DFT results

[GGA-PBE] IrCo₂Ga₃ in P4/mmm: electronic density of states near the Fermi level (within about 0.2 eV) = 0.389 states/eV per atom, spin polarization near EF = 30.39 %, largest atomic spin magnetic moment = 0.347 μB
[r²SCAN] LiMg2Zn in Fm-3m: electronic density of states near the Fermi level (within about 0.2 eV) = 0.238 states/eV per atom, average Fermi velocity = 11.50 10⁵ m/s